Simulation summary

## LiBeN (P2_1/c), nitrogen vacancy
DD-RSH-CAM results
transition level above valence band (+3/+2): 0.76 eV
transition level below conduction band (+3/+2): 4.20 eV
transition level above valence band (+2/+1): 1.44 eV
transition level below conduction band (+2/+1): 3.52 eV
transition level above valence band (+1/0): 3.84 eV
transition level below conduction band (+1/0): 1.12 eV

## beta-gallium oxide, gallium vacancy, 4i Wyckoff site with reduced coordinates (0.09, 0, 0.29)
r²SCAN with HSE06 band edges results
remark: further charges may be stable
transition level above valence band (-2/-3): 2.02 eV
transition level below conduction band (-2/-3): 2.16 eV

## Mg2GeO4 (Fd-3m), Al on Ge's site
r²SCAN with HSE06 band edges results
remark: further charges may be stable
transition level above valence band (0/-1): 1.85 eV
transition level below conduction band (0/-1): 3.37 eV

## La3ZnGaSe7 (P6_3), lanthanum vacancy
HSE results
remark: further charges may be stable
transition level above valence band (+1/-1): 0.73 eV
transition level below conduction band (+1/-1): 1.72 eV
transition level above valence band (-1/-3): 0.83 eV
transition level below conduction band (-1/-3): 1.63 eV

## HgCd2O3 (R-3m), hydrogen at an interstitial site
r²SCAN with HSE06 band edges results
transition level above valence band (+1/0): 1.30 eV
transition level below conduction band (+1/0): 0.02 eV

## CeHf3O8 (P-1), oxygen vacancy, 2i Wyckoff site with reduced coordinates (0.07, 0.98, 0.62)
r²SCAN with HSE06 band edges results
remark: further charges may be stable
transition level above valence band (+2/+1): 2.71 eV
transition level below conduction band (+2/+1): 1.21 eV

## Mg2(BO3)F (Pnma), silicon-on-boron substitution
HSE results
transition level above valence band (+1/0): 3.55 eV
transition level below conduction band (+1/0): 2.99 eV
transition level above valence band (0/-1): 3.93 eV
transition level below conduction band (0/-1): 2.61 eV

## BaAgScTe2Se (Cmcm), Te vacancy
DD-RSH-CAM results
remark: further charges may be stable; By its imaginary polar vibration the perfect crystal would distort at 0 K, and these numbers are for the undistorted form
transition level above valence band (+2/+1): 0.74 eV
transition level below conduction band (+2/+1): 0.69 eV
transition level above valence band (+1/0): 0.83 eV
transition level below conduction band (+1/0): 0.60 eV